1. Fe2Pd6Zn (Fmmm): r²SCAN 3d-projected electron count per Fe site in the occupied bands 6.4, normalized first moment of the occupied Fe 3d projected density of states about E$_F$ -4.05 eV, 4d-projected electron count per Pd site in the occupied bands 9.4, normalized first moment of the occupied Pd 4d projected density of states about E$_F$ -2.98 eV, 3d-projected electron count per Zn site in the occupied bands 10, normalized first moment of the occupied Zn 3d projected density of states about E$_F$ -7.32 eV
2. La$_2$Pt$_3$Zn$_5$ (Ibam): r²SCAN 3d-projected electron count per Zn site in the occupied bands 10, normalized first moment of the occupied Zn 3d projected density of states about E$_F$ -7.39 eV